Compound & Symmetry & System & Theory & Remark & Result \\
\hline
CrLiO4Rb & P31c & fluorine-on-oxygen substitution (FO) (5-fold site), 1 in 24 & r²SCAN+rVV10 & - & M_tot per cell 1 μ_B; largest on-site spin moment 0.829 μ_B \\
neptunium monotelluride & Pm-3m & (110) face, 10.4 Å film & PBEsol+SOC & - & density of states within about 0.2 eV of the Fermi energy 2.829 states/eV per atom; largest on-site spin moment 4.033 μ_B; largest magnitude of the atomic orbital moment μL 3.539 μ_B \\
AgPt2Se3 & P-3m1 & - & r2SCAN meta-GGA & - & C44 14.43 GPa; Hill-averaged Poisson ratio 0.343; polycrystalline longitudinal elastic wave velocity vl 3.068 km/s; speed of sound (shear waves, polycrystal) 1.499 km/s; elastic-constant Debye temperature TD 182.1 K \\
AlAsSeZn & R3m & (11-20) face, 6.0 Å film & HSE06 hybrid DFT & - & calculated band gap 1.77 eV \\
I6NbRb & R-3 & - & TASK & - & calculated band gap 1.06 eV \\
Al2Cu4InScSe8 & Amm2 & - & OFR2 & doubtful: it includes the strain energy of another functional's geometry & formation enthalpy -0.71 eV atom⁻¹ \\
PbCO2Cl & C2/m & (110) surface, 16.6 Å film & HSE12s & - & calculated band gap 4.63 eV \\
Ag2In2STe3 & C2 & bismuth-on-sulfur substitution (BiS), 1 in 4 & r2SCAN meta-GGA & - & lattice constant a 14.13 Å; cell length b 6.406 Å; unit-cell parameter c 6.340 Å; average bond length at the dopant site (4 nearest neighbors) 2.847 Å; change in cell volume per atom 2.147 % \\